Within DD-r²SCAN, the Mg$_{\mathrm{Si}}$-C$_{\mathrm{i}}$ associate in 4H-SiC (cubic-like Si lattice site (k), N↑ − N↓ = 0 at charge +2 and 1 at charge +1 (moments in μB), local-minimum but not lowest-energy structure at charge +1) (remark: the same atoms are lower as another defect; such values missed their lab check) is found to have an E$_{rel}$ (q = +2, from the q = +1 geometry) of 0.56 eV, a S (q = +2, from the q = +1 geometry) of 10, a 1D effective phonon energy ħΩ, charge +2, +2/+1 CCD of 49 meV, an E$_{rel}$ (q = +1, from the q = +2 geometry) of 0.53 eV, a S (q = +1, from the q = +2 geometry) of 9.9 and a 1D effective phonon energy ħΩ, charge +1, +2/+1 CCD of 49 meV.
Al(CH3CH(CH2)CH3)2I adsorbed on Al/Cu-terminated θ-CuAl2(101) was studied in detailed balance with unit sticking on r²SCAN+rVV10//rev-vdW-DF2 (remark: the same calculation in rev-vdW-DF2 missed its lab check on binding energies; some starts fell apart, so it may be short-lived), where its log10 of the rate constant for desorption in s⁻¹ at 200 °C equals 0.9, its log10 of the rate constant for desorption in s⁻¹ at 300 °C equals 3.9 and its log10 of the rate constant for desorption in s⁻¹ at 400 °C equals 5.9.
Within HISS, V_O with 2 H added near the interface of Al$_2$O$_3$ on As-terminated GaAs(001) (in amorphous Al$_2$O$_3$, 1.8 Å from interface 1, where the upper (001) face of GaAs, terminated by As, meets Al$_2$O$_3$) (remark: one site in one model; not checked against measurements) is found to have an energy of reaction for passivation, with the atomic chemical potential fixed by H$_2$ molecules and E$_F$ at the centre of the GaAs band gap (negative if energy is released) of -0.46 eV.
Dissolved K in RhSi (Pnma) (rich limits set by the pure elements or spontaneous vacancies, ignoring other compounds) was studied in DFT-r2SCAN (remark: this method missed its lab check; this route is in doubt), where its equilibrium activation energy for diffusion by the Si vacancy mechanism, relative to its most stable site (Rh-rich limit) equals 2.00 eV and its equilibrium activation energy Q for diffusion via Si vacancies in the Si-rich limit, measured from its lowest-energy site equals 4.90 eV.